DFT results

Within PBEsol, Mg2RhAs (F-43m) is found to have a mean atomic volume of 15.9 A^3/atom. Pa$_2$Ga (I4/mcm) was studied in PBE, where its net spin moment equals 0.00 μ_B/atom. Within r2SCAN, MoAlB$_4$ (P6/mmm) is found to have a formation energy of -0.17 eV atom⁻¹. Within PBEsol, Ti2KN3 (P-3m1) is found to have a formation energy of -1.31 eV atom⁻¹. Within DD-RSH-CAM with spin-orbit coupling, TlInCl2 (Pmmn) is found to have a computed energy band gap of 2.58 eV. Within r2SCAN+rVV10, KNaAl$_2$Te$_4$ (I422) is found to have a computed energy band gap of 1.91 eV. Within vdW-DF-cx, InGa3SeS3 (P3m1) is found to have a ρ of 4.43 g/cm3. ZrRuSb (P$\bar{6}$2m) was studied in r2SCAN, where its formation energy equals -0.61 eV atom⁻¹. Within r2SCAN, HfTi$_2$O$_3$N$_2$ (Cmcm) is found to have a net spin moment of 0.00 μ_B/atom. LiZrIn$_2$ (Fm$\bar{3}$m) was studied in r2SCAN, where its ρ equals 6.41 g/cm3, its energy relative to competing phases equals 183 meV/atom, its cohesive energy equals 3.24 eV atom⁻¹ and its electronic density of states at the Fermi level N(E$_F$) equals 0.58 per eV per atom. Within linear response in r2SCAN, Ag5Ge (R32) is found to have an electron-phonon coupling constant λ of 0.57. Within r2SCAN, KLuZn$_2$Ge$_2$ (P$\bar{6}$m2) is found to have a mean atomic volume of 23.3 A^3/atom.